First-principles data

crystal; symmetry; system; functional; result
LiYB₄ (lithium yttrium boride); Cmmm, orthorhombic; spin-orbit: if heavy; r2SCAN; "ρph(300 K) along the best-conducting direction (r2SCAN, SOC-corrected where applicable) 19.38 μΩ·cm; resistivity along the most resistive direction divided by that along the least resistive (r²SCAN, any spin-orbit correction included) 2.83; ρph(77 K) from Ziman's formula (r2SCAN, with any SOC correction) 1.18 μΩ·cm; phonon-limited temperature coefficient of resistivity α (300 K) 0.573 % per K; electron Drude lifetime τD at T = 300 K from r2SCAN, with spin–orbit correction if any 9.3 fs; Drude plasma energy at the r2SCAN level, with any correction for the spin-orbit interaction 4.04 eV"
Sc3InN2; P63/mmc; -; r2SCAN; "ρph(300 K) along the best-conducting direction (r2SCAN, SOC-corrected where applicable) 12.21 μΩ·cm; phonon-limited mass resistivity at 300 K 90.1 μΩ cm g/cm³"